Calculated properties

We ran DFT-r2SCAN on Au2Ba (#191) and found that its theoretical band gap is 0.00 eV.